Computed values

| Compound | Symmetry | System | Method | Result |
|---|---|---|---|---|
| Ba2SrCaS4 | P2/m, #10 | arsenic dopant on a sulfur site (As_S) (next to 3 Ba, 1 Ca and 2 Sr), 1 in 16 | PBEsol+D3 | total spin moment per cell 1 Bohr magnetons; maximum local spin moment 0.569 Bohr magnetons |
| CaPt2In | P63/mmc | (10-10) surface, 7.9 Å film | PBEsol | work function Φ 3.72 eV |